Calculated properties

Compound & Space group & Method & Remark & Formation energy [eV per atom] \\
\hline
TaWSe$_{4}$ & #187 & DFT-r2SCAN & doubtful: it includes the strain energy of another functional's geometry & -0.76 \\